DFT results

[r2SCAN, with HSE06's ε∞] M-type GdTaO4 (C2/c): ω_max(Γ) with LO–TO splitting = 827 cm-1
[DFT (r2SCAN)] Ca2Sc2InO2 (I4/mmm): formation enthalpy = -1.90 eV/atom